According to DFT (r2SCAN), ZrGeSi (Cmcm) (face: (0 1 0)) has a surface energy of the most stable (010) termination of 1.39 J m⁻² and a work function of the most stable (010) termination of 4.18 eV.